{"formula": "AlAsO4", "sg": "I-4, no. 82", "xc": "r²SCAN+rVV10, harmonic", "lowest optical phonon at Γ (negative if imaginary) by r2SCAN [cm⁻¹]": 149, "highest phonon at Γ without the LO shift by r2SCAN [cm⁻¹]": 970, "lowest phonon among the waves that double the cell (negative if imaginary) by r2SCAN [cm⁻¹]": 40, "most imaginary phonon (negative, or 0 if there is none) by r2SCAN [cm⁻¹]": 0, "top of the phonon spectrum by r2SCAN [cm⁻¹]": 1030, "mean phonon frequency by r2SCAN [cm⁻¹]": 469}
{"formula": "Li2Mg3Cl8", "sg": "C2/m, no. 12", "xc": "the RPA on the volume (on r²SCAN's orbitals)", "volume by the RPA [Å³ per atom]": 20.70}
{"formula": "Ni4Ir", "sg": "I4/m", "xc": "r2SCAN", "net moment [μB per atom]": 0.76}
{"formula": "HgAs2", "sg": "I4122, no. 98", "xc": "r2SCAN", "volume [Å³ per atom]": 26.0}